First-principles data

Sn5C3 (Pmm2) | LAK | density of states within about 0.2 eV of the Fermi level 0.150 states/eV per atom
CaTe3 (P4/mmm, #123) | DFT-PBE (remark: doubtful) | density of states within about 0.2 eV of the Fermi level 0.279 states/eV per atom